Within DFT-r2SCAN, ordered Ga₀.₇₅Al₀.₂₅N (space group P3m1) (+1.6% [0001] uniaxial strain) is found to have a lattice constant a of 3.158 Å, a lattice constant c of 20.91 Å, a density of 5.373 g/cm³, a mean distance to the nearest neighbour of 1.931 Å, a shortest distance from Al to its first shell of neighbours of 1.906 Å and a longest distance from Al to its first shell of neighbours of 1.917 Å.